First-principles data

- HfTa₃C₂ (P-3m1, no. 164): r2SCAN-L near-Fermi-level density of states (DOS, window half-width ≈ 0.4 eV) 0.494 states/eV per atom
- Fe₆Co₃Pt₄Ni₃ (Cmmm, no. 65), Al replacing Fe (Al_Fe) (next to 2 Co, 4 Fe, 2 Ni and 4 Pt), 1 out of 12: PBEsol near-Fermi-level density of states (DOS, window half-width ≈ 0.4 eV) 0.893 states/eV per atom, DOS spin polarization near EF -36.83 %, cell spin magnetic moment 45.98 Bohr magnetons, maximum local spin moment 2.800 Bohr magnetons
- Zr5Sb3Se (P63/mcm), neutral Se interstitial, 36-atom cell: HSE06 near-Fermi-level density of states (DOS, window half-width ≈ 0.4 eV) 0.440 states/eV per atom
- MoPd2 (I4/mmm): HSE06 near-Fermi-level density of states (DOS, window half-width ≈ 0.4 eV) 0.579 states/eV per atom
- Ca2MgAu4Ga3 (P-4m2), neutral Au vacancy (site 3 of 3), 30-atom cell: HSE06 near-Fermi-level density of states (DOS, window half-width ≈ 0.4 eV) 0.372 states/eV per atom
- Ba₂Ag₄InSn₃ (P-4m2, no. 115), neutral vacancy on the Ag sublattice (V_Ag) (site 2 of 3), 30-atom host supercell: HSE06 near-Fermi-level density of states (DOS, window half-width ≈ 0.4 eV) 0.466 states/eV per atom
- Y₁₀Ga₃Bi₃ (P-62m, no. 189): PBEsol near-Fermi-level density of states (DOS, window half-width ≈ 0.4 eV) 0.798 states/eV per atom
- IrRh₃ (Pm-3m, no. 221), Au replacing Rh (Au_Rh), 1 out of 24: HSE06 near-Fermi-level density of states (DOS, window half-width ≈ 0.4 eV) 0.868 states/eV per atom
- SrCa2ZnN (P4/mmm): HSE06 near-Fermi-level density of states (DOS, window half-width ≈ 0.4 eV) 0.530 states/eV per atom
- Y₃Fe₇Co₂ (C2/m, no. 12), Pt replacing Co (Pt_Co), 1 out of 6: r2SCAN near-Fermi-level density of states (DOS, window half-width ≈ 0.4 eV) 0.717 states/eV per atom, DOS spin polarization near EF -55.14 %, cell spin magnetic moment 53.86 Bohr magnetons, maximum local spin moment 2.767 Bohr magnetons
- Ca4Zr3TaN8 (R-3m): r2SCAN+D3(BJ) near-Fermi-level density of states (DOS, window half-width ≈ 0.4 eV) 0.129 states/eV per atom
- Ta5W5Mo2 (C2/m): HSE03 near-Fermi-level density of states (DOS, window half-width ≈ 0.4 eV) 0.522 states/eV per atom
- HgSbP (P3m1, no. 156), S replacing P (S_P), 1 out of 24: PBEsol near-Fermi-level density of states (DOS, window half-width ≈ 0.4 eV) 0.331 states/eV per atom
- ZrPt5As (P4/mmm), Sn substituting for As, 1 in 4: LDA near-Fermi-level density of states (DOS, window half-width ≈ 0.4 eV) 0.399 states/eV per atom
- FeNi₂W (P4/mmm, no. 123): r2SCAN near-Fermi-level density of states (DOS, window half-width ≈ 0.4 eV) 0.746 states/eV per atom
- CaIrO3 (P6322), Ga substituting for Ir, 1 in 6: HSE06 near-Fermi-level density of states (DOS, window half-width ≈ 0.4 eV) 0.263 states/eV per atom
- Mo₆CoPt (P4/mmm, no. 123): SCAN+rVV10 near-Fermi-level density of states (DOS, window half-width ≈ 0.4 eV) 0.951 states/eV per atom
- Ba2Sr3InGa5 (P-6m2): LDA near-Fermi-level density of states (DOS, window half-width ≈ 0.4 eV) 0.571 states/eV per atom
- Mo₃Rh₅ (Amm2, no. 38), neutral vacancy on the Rh sublattice (V_Rh) (site 3 of 3), 32-atom host supercell: r2SCAN+rVV10 near-Fermi-level density of states (DOS, window half-width ≈ 0.4 eV) 0.797 states/eV per atom
- Y₂PdAg (P4/mmm, no. 123): r2SCAN near-Fermi-level density of states (DOS, window half-width ≈ 0.4 eV) 0.659 states/eV per atom
- SiC (Cm), B substituting for C (site 3 of 7), 7.14% B: r2SCAN+D4 near-Fermi-level density of states (DOS, window half-width ≈ 0.4 eV) 0.034 states/eV per atom
- Zr8Fe3Pt (C222): PBEsol near-Fermi-level density of states (DOS, window half-width ≈ 0.4 eV) 1.141 states/eV per atom
- La₃Pd₂Au₃ (Cmcm, no. 63): r2SCAN near-Fermi-level density of states (DOS, window half-width ≈ 0.4 eV) 0.527 states/eV per atom
- Co₃Ga₂Ge₂ (C2/m, no. 12): SOGGA near-Fermi-level density of states (DOS, window half-width ≈ 0.4 eV) 0.568 states/eV per atom
- 2H-NbSe₂: rMS-RPBEl near-Fermi-level density of states (DOS, window half-width ≈ 0.4 eV) 0.727 states/eV per atom
- Sr₃Ca₅ (R-3m, no. 166), neutral vacancy on the Sr sublattice (V_Sr) (next to 12 Sr), 32-atom host supercell: PBEsol near-Fermi-level density of states (DOS, window half-width ≈ 0.4 eV) 1.230 states/eV per atom
- SnGe₃Si (P1, no. 1), neutral vacancy on the Ge sublattice (V_Ge) (next to 1 Si and 3 Sn), 30-atom host supercell: PBEsol near-Fermi-level density of states (DOS, window half-width ≈ 0.4 eV) 0.205 states/eV per atom
- ZrMoS₂Te₂ (Cm, no. 8), Ta replacing Zr (Ta_Zr), 16.7% Ta-doped: HSE06+D3(BJ) near-Fermi-level density of states (DOS, window half-width ≈ 0.4 eV) 0.389 states/eV per atom
- Ti₂CrN₃ (P-3m1, no. 164), neutral vacancy on the Cr sublattice (V_Cr), 48-atom host supercell: optPBE-vdW near-Fermi-level density of states (DOS, window half-width ≈ 0.4 eV) 0.395 states/eV per atom, DOS spin polarization near EF -4.80 %, cell spin magnetic moment 15.51 Bohr magnetons, maximum local spin moment 2.386 Bohr magnetons
- NbW₃Co₈ (P-4m2, no. 115): r2SCAN near-Fermi-level density of states (DOS, window half-width ≈ 0.4 eV) 1.038 states/eV per atom, DOS spin polarization near EF -23.16 %, maximum local spin moment 1.873 Bohr magnetons, excess enthalpy over a mechanical mixture of Fd-3m NbCo₂ and Fd-3m WCo₂ -21.60 meV per atom
- Mn₂Rh₃Sb (P-3m1, no. 164), Cu replacing Mn (Cu_Mn), 1 out of 12: r2SCAN near-Fermi-level density of states (DOS, window half-width ≈ 0.4 eV) 0.331 states/eV per atom, DOS spin polarization near EF 36.52 %, cell spin magnetic moment 54.06 Bohr magnetons, maximum local spin moment 3.978 Bohr magnetons
- Ti₃Nb₃Al₁₀ (Cmmm, no. 65), Hf replacing Nb (Hf_Nb) (next to 12 Al), 1 out of 6: PBEsol near-Fermi-level density of states (DOS, window half-width ≈ 0.4 eV) 0.539 states/eV per atom